At the HSE06 on r2SCAN geometries level, heavily doped InGaZnO4 (R3m) in which 3.1×10²¹ boron atoms per cm³ replace 25% of the indium atoms (periodically doped crystal, Ga and Zn segregated by layer, neutral dopants in a Cs configuration, cell held at the pristine r2SCAN size and shape, no spin-orbit interaction) (remark: not checked against measurements; the host is distorted throughout the cell; other states lie between the host-like edges) shows a calculated E_LUMO − E_HOMO of the doped cell over the sampled k-points of 3.114 eV.
According to LAK on r2SCAN geometries, Al-substituted In2O3 (Ia-3, 6.25% of the In sublattice, dopant concentration 1.9×10²¹ cm⁻³) (neutral dopants periodically arranged on sites of symmetry -3 with 6-fold oxygen coordination, undoped lattice constants from r2SCAN, SOC omitted) (remark: not checked against measurements; another form is close in energy, and other methods may prefer it; other states lie between the host-like edges) has a calculated E_LUMO − E_HOMO of the doped cell over the sampled k-points of 1.840 eV.
According to TASK on r2SCAN geometries, N-doped Si (Fd-3m, 3.12 at.% substitutional N, 1.5×10²¹ cm⁻³) (neutral impurities periodically arranged on sites of 3m symmetry, undoped crystal's r2SCAN cell dimensions, no spin-orbit interaction) (remark: not checked against measurements; another form is close in energy, and other methods may prefer it; other states lie between the host-like edges) has a calculated E_LUMO − E_HOMO of the doped cell over the sampled k-points of 0.482 eV.
According to HSE06 on r2SCAN geometries, β-Ga2O3 (C2/m) with Ce on 4.17% of the Ga sites (1.6×10²¹ cm⁻³) (periodic array of neutral dopants, site beside 6 O, at the undoped r2SCAN lattice, site symmetry m, no spin-orbit coupling) (remark: not checked against measurements; other states lie between the host-like edges) has a calculated E_LUMO − E_HOMO of the doped cell over the sampled k-points of 0.577 eV.